We ran LAK on r2SCAN geometries on an O atom (bonded to 3 Ga and 1 Zn; to 3 Ga without the defect; 2.70 Å from the defect) at an O vacancy holding one H (charge -1; as H on metal; the missing O was bonded to 2 Ga and 1 Zn; nearest metals Ga at 1.4 Å, Ga at 1.8 Å, Zn at 2.8 Å, Ga at 3.2 Å and Ga at 3.3 Å) in amorphous Ga-Zn oxide (Ga:Zn = 5:1) (remark: such values missed their lab check; a learned potential made the glass; metals trap two of the electrons) and found that its ¹⁷O NMR quadrupolar coupling parameter C_Q is -2.06 MHz.

When an O atom (bonded to 1 Ga and 2 Zn; 2.75 Å from the defect) at an O vacancy holding one H (charge +1; as H on metal; the missing O was bonded to 1 Ga and 3 Zn; nearest metals Ga at 1.7 Å, Zn at 2.0 Å, Zn at 2.3 Å, Zn at 2.4 Å and Zn at 3.4 Å) in gallium zinc oxide (amorphous, 1 Ga per 5 Zn) is calculated with LAK on r2SCAN geometries (remark: such values missed their lab check; a learned potential made the glass), the ¹⁷O NMR quadrupolar coupling parameter C_Q is 4.59 MHz.

When an O atom (bonded to 2 In and 2 Zn; to 2 In and 1 Zn without the defect; 2.61 Å from the defect) at an O vacancy (charge 0; the missing O was bonded to 2 In and 2 Zn; nearest metals Zn at 1.5 Å, In at 1.9 Å, In at 2.3 Å, Zn at 2.3 Å and Zn at 3.5 Å) in amorphous oxide with a metal composition of In:Ga:Zn = 3:1:1 is calculated with DFT-r2SCAN (remark: such values missed their lab check; a learned potential made the glass; it may ionize in a larger cell), the ¹⁷O NMR quadrupolar coupling parameter C_Q is 3.36 MHz and the η_Q is 0.71.

When an O atom (bonded to 4 In at 2.18 to 2.28 Å) (the higher in coupling of 2 such) in indium zinc oxide (amorphous, 5 In per 1 Zn) (non-defective cell, melt-quench realization 6) is calculated with DFT-r2SCAN (remark: such values missed their lab check; a learned potential made the glass), the ¹⁷O NMR quadrupolar coupling parameter C_Q is 1.86 MHz and the η_Q is 0.75.

We ran DFT-r2SCAN on an O atom (bonded to 3 Ga at 1.86 to 1.89 Å) in amorphous Ga-Zn oxide (Ga:Zn = 2:1) (defect-free, quenched sample 7) (remark: such values missed their lab check; a learned potential made the glass) and found that its ¹⁷O NMR quadrupolar coupling parameter C_Q is 5.88 MHz and its η_Q is 0.19.

We ran LAK on r2SCAN geometries on an O atom (bonded to 2 In and 2 Zn; 3.45 Å from the defect) at an O vacancy with one H 2.5 Å away (charge -1; as H on metal; the missing O was bonded to 1 In and 3 Zn; the metals nearest to the vacant site are Zn at 1.5 Å, Zn at 1.7 Å, In at 2.1 Å, Zn at 2.1 Å and Zn at 3.1 Å) in amorphous In-Zn oxide (In:Zn = 1:3) (remark: such values missed their lab check; a learned potential made the glass; it may ionize in a larger cell; metals trap two of the electrons, and in HSE06 such forms are almost never as stable as charge +1) and found that its ¹⁷O NMR quadrupolar coupling parameter C_Q is 1.46 MHz.

When an O atom (bonded to 1 In and 2 Ga at 1.86 to 2.08 Å) in amorphous In-Ga-Zn oxide (In:Ga:Zn = 1:2:1) (defect-free, quenched sample 6) is calculated with DFT-r2SCAN (remark: such values missed their lab check; a learned potential made the glass), the ¹⁷O NMR quadrupolar coupling parameter C_Q is 4.73 MHz and the η_Q is 0.07.

We ran HSE06 on r2SCAN geometries on an O atom (bonded to 2 Ga and 1 Zn; 3.92 Å from the defect) at interstitial H (charge -1; as a hydroxyl; nearest metals Zn at 2.4 Å, Zn at 2.5 Å, Zn at 2.6 Å, Zn at 2.6 Å and Ga at 3.2 Å) in gallium zinc oxide (amorphous, 1 Ga per 2 Zn) (remark: such values missed their lab check; a learned potential made the glass; metals trap two of the electrons, and in HSE06 such forms are almost never as stable as charge +1; includes a lasting rearrangement of the glass) and found that its ¹⁷O NMR quadrupolar coupling parameter C_Q is 5.93 MHz.

We ran HSE06 on r2SCAN geometries on an O atom (bonded to 2 In and 2 Zn at 1.94 to 2.17 Å) in amorphous oxide with a metal composition of In:Ga:Zn = 2:1:2 (non-defective cell, melt-quench realization 5) (remark: such values missed their lab check; a learned potential made the glass) and found that its ¹⁷O NMR quadrupolar coupling parameter C_Q is -1.86 MHz.

We ran HSE06 on r2SCAN geometries on an O atom (bonded to 4 Zn; 3.99 Å from the defect) at an O vacancy holding one H (charge +1; as H on metal; the missing O was bonded to 3 Zn; nearest metals Zn at 1.7 Å, Zn at 1.8 Å, Zn at 2.7 Å, Zn at 2.9 Å and Zn at 3.2 Å) in indium zinc oxide (amorphous, 1 In per 2 Zn) (remark: such values missed their lab check; a learned potential made the glass) and found that its ¹⁷O NMR quadrupolar coupling parameter C_Q is 1.87 MHz.

When an O atom (bonded to 3 Ga; 2.92 Å from the defect) at an O vacancy with one H 2.1 Å away (charge -1; as H on metal; the missing O was bonded to 3 Ga; the metals nearest to the vacant site are Ga at 1.4 Å, Ga at 1.6 Å, Ga at 2.2 Å, Ga at 3.2 Å and Ga at 3.6 Å) in non-crystalline Ga2O3 is calculated with DFT-r2SCAN (remark: such values missed their lab check; a learned potential made the glass; metals trap two of the electrons), the ¹⁷O NMR quadrupolar coupling parameter C_Q is 6.24 MHz and the η_Q is 0.65.

When an O atom (bonded to 2 In and 1 Ga; 3.09 Å from the defect) at an O vacancy holding one H (charge -1; as H on metal; the missing O was bonded to 2 In and 1 Ga; nearest metals In at 1.8 Å, In at 1.8 Å, Ga at 2.1 Å, In at 3.1 Å and Ga at 3.2 Å) in amorphous oxide with a metal composition of In:Ga:Zn = 4:2:3 is calculated with HSE06 on r2SCAN geometries (remark: such values missed their lab check; a learned potential made the glass; it may ionize in a larger cell; metals trap two of the electrons, and in HSE06 such forms are almost never as stable as charge +1), the ¹⁷O NMR quadrupolar coupling parameter C_Q is 5.37 MHz.

We ran HSE06 on r2SCAN geometries on an O atom (bonded to 2 In and 2 Ga at 1.90 to 2.29 Å) in indium gallium oxide (amorphous, 1 In per 2 Ga) (non-defective cell, melt-quench realization 3) (remark: such values missed their lab check; a learned potential made the glass; the sign means little, as η is near 1) and found that its ¹⁷O NMR quadrupolar coupling parameter C_Q is -2.90 MHz.

We ran DFT-r2SCAN on an O atom (bonded to 2 In and 2 Zn at 1.97 to 2.27 Å) in indium zinc oxide (amorphous, 1 In per 1 Zn) (non-defective cell, melt-quench realization 5) (remark: such values missed their lab check; a learned potential made the glass) and found that its ¹⁷O NMR quadrupolar coupling parameter C_Q is 2.28 MHz and its η_Q is 0.82.

We ran LAK on r2SCAN geometries on an O atom (neighbours Ga at 1.91 Å (which has 4 O), Ga at 1.98 Å (4 O), In at 2.19 Å (5 O), In at 2.26 Å (6 O); 2.0 Å from the defect) at an O vacancy (charge +2; the missing O was bonded to 1 In and 2 Ga; nearest metals Ga at 1.8 Å, In at 2.4 Å, Ga at 2.7 Å, Ga at 3.2 Å and In at 3.6 Å) in amorphous oxide with a metal composition of In:Ga:Zn = 1:1:2 (remark: such values missed their lab check; a learned potential made the glass) and found that its ¹⁷O NMR quadrupolar coupling parameter C_Q is -2.19 MHz and its η_Q is 0.56.

When an O atom (bonded to 2 In and 1 Ga; 3.32 Å from the defect) at an O vacancy (charge +2; the missing O was bonded to 2 In and 1 Ga; nearest metals In at 1.7 Å, Ga at 2.1 Å, In at 2.5 Å, Ga at 2.8 Å and Zn at 3.0 Å) in amorphous oxide with a metal composition of In:Ga:Zn = 2:3:1 is calculated with LAK on r2SCAN geometries (remark: such values missed their lab check; a learned potential made the glass; includes a lasting rearrangement of the glass), the ¹⁷O NMR quadrupolar coupling parameter C_Q is 4.56 MHz.

When an O atom (bonded to 1 In, 1 Ga and 1 Zn; 2.75 Å from the defect) at an O vacancy (charge 0; the missing O was bonded to 2 In, 1 Ga and 1 Zn; nearest metals Zn at 1.7 Å, Ga at 1.7 Å, In at 2.4 Å, In at 2.4 Å and Ga at 3.3 Å) in amorphous In-Ga-Zn oxide (In:Ga:Zn = 4:1:1) is calculated with LAK on r2SCAN geometries (remark: such values missed their lab check; a learned potential made the glass), the ¹⁷O NMR quadrupolar coupling parameter C_Q is 5.33 MHz.

When an O atom (bonded to 3 In and 1 Zn; 3.59 Å from the defect) at an O vacancy (charge +2; the missing O was bonded to 3 In; nearest metals In at 2.0 Å, In at 2.5 Å, In at 3.4 Å, In at 3.5 Å and In at 3.7 Å) in indium zinc oxide (amorphous, 2 In per 1 Zn) is calculated with LAK on r2SCAN geometries (remark: such values missed their lab check; a learned potential made the glass), the ¹⁷O NMR quadrupolar coupling parameter C_Q is 2.07 MHz.

We ran LAK on r2SCAN geometries on an O atom (bonded to 4 Zn; to 5 Zn without the defect; 3.41 Å from the defect) at an O vacancy (charge +2; the missing O was bonded to 1 In, 1 Ga and 2 Zn; nearest metals Zn at 1.5 Å, Ga at 2.3 Å, In at 2.4 Å, Ga at 3.2 Å and Zn at 3.3 Å) in low-density amorphous InGaZnO4 (5.53 g/cm³) (remark: such values missed their lab check; a learned potential made the glass) and found that its ¹⁷O NMR quadrupolar coupling parameter C_Q is -1.79 MHz.

We ran DFT-r2SCAN on an O atom (bonded to 1 Ga and 2 Zn; 3.15 Å from the defect) at an O vacancy (charge 0; the missing O was bonded to 3 Ga; nearest metals Ga at 1.6 Å, Ga at 1.7 Å, Ga at 2.4 Å, Zn at 3.0 Å and Zn at 3.4 Å) in gallium zinc oxide (amorphous, 1 Ga per 1 Zn) (remark: such values missed their lab check; a learned potential made the glass) and found that its ¹⁷O NMR quadrupolar coupling parameter C_Q is 4.89 MHz and its η_Q is 0.43.

We ran LAK on r2SCAN geometries on an O atom (neighbours Ga at 1.88 Å (which has 4 O), In at 2.10 Å (6 O), In at 2.25 Å (5 O), Zn at 2.44 Å (5 O); 3.33 Å from the defect) at an O vacancy (charge +2; the missing O was bonded to 3 In and 1 Ga; nearest metals Ga at 2.0 Å, In at 2.3 Å, In at 2.4 Å, In at 2.9 Å and In at 3.5 Å) in amorphous oxide with a metal composition of In:Ga:Zn = 10:1:1 (remark: such values missed their lab check; a learned potential made the glass; includes a lasting rearrangement of the glass) and found that its ¹⁷O NMR quadrupolar coupling parameter C_Q is 4.02 MHz and its η_Q is 0.35.

When an O atom (bonded to 2 Ga and 2 Zn at 1.88 to 2.04 Å) in amorphous oxide with a metal composition of In:Ga:Zn = 5:1:3 (non-defective cell, melt-quench realization 6) is calculated with HSE06 on r2SCAN geometries (remark: such values missed their lab check; a learned potential made the glass), the ¹⁷O NMR quadrupolar coupling parameter C_Q is 1.73 MHz.

We ran DFT-r2SCAN on an O atom (bonded to 2 In, 1 Ga and 1 Zn at 1.89 to 2.21 Å) in amorphous oxide with a metal composition of In:Ga:Zn = 3:2:1 (non-defective cell, melt-quench realization 7) (remark: such values missed their lab check; a learned potential made the glass) and found that its ¹⁷O NMR quadrupolar coupling parameter C_Q is -1.97 MHz and its η_Q is 0.64.

We ran DFT-r2SCAN on an O atom (bonded to 2 Ga and 1 Zn; 3.00 Å from the defect) (the higher in coupling of 2 such) at an O vacancy holding one H (charge +1; as H on metal; the missing O was bonded to 1 In, 2 Ga and 1 Zn; nearest metals Ga at 1.8 Å, In at 2.3 Å, Ga at 2.8 Å, Zn at 2.9 Å and Zn at 3.2 Å) in amorphous oxide with a metal composition of In:Ga:Zn = 1:4:1 (remark: such values missed their lab check; a learned potential made the glass) and found that its ¹⁷O NMR quadrupolar coupling parameter C_Q is 5.78 MHz and its η_Q is 0.58.